At the GGA-PBEsol level, U3ReO12 in Im-3m (+2.25% biaxial strain in the (110) plane) shows a net magnetic moment μ of 0.0 μ_B/atom.
At the GGA-PBEsol level, Ir4CoAl5 in P4/mmm, tetragonal ((001) plane strained biaxially by -1.2%) shows a reflectance (589 nm) of 46.97 %, a refractive index at 589 nm of 2.980, a k (589 nm) of 2.576, a refractive index at 193 nm of 2.499 and a k (193 nm) of 1.500.